First-principles data

[HSE06] V_GaH_3 near the interface of amorphous Al₂O₃ on amorphous InGa₃Zn₂O₈, 2.2 Å deep in a-InGa₃Zn₂O₈, measured from interface 1 (remark: one site in one model; the defect moves or rebonds away from this site; not checked against measurements): interstitial-H binding energy (positive if bound) relative to 3 separate H_i 5.5 Å into amorphous InGa₃Zn₂O₈, Fermi energy at the a-InGa₃Zn₂O₈ CBM = 1.39 eV